Simulation summary

When CaCu3B (space group P4mm) is calculated with PBEsol, the bulk modulus B_0 is 111 GPa. When CaPb2Br6 (space group C2/m) is calculated with vdW-DF-C09, the bulk modulus B_0 is 26 GPa.